[HSE06 on r²SCAN geometries] underdense amorphous InGaZnO4 of density 5.53 g/cm³, Zn atom (bonded to 4 O; 3.54 Å from the defect) at an O vacancy holding two H (charge +2; as one H on metal and a hydroxyl; the missing O was bonded to 4 In; nearest metals In at 2.3 Å, In at 2.3 Å, In at 2.3 Å, In at 2.6 Å and Ga at 3.6 Å) (remark: such values missed their lab check; a learned potential made the glass): ⁶⁷Zn quadrupolar coupling constant C_Q = 26.0 MHz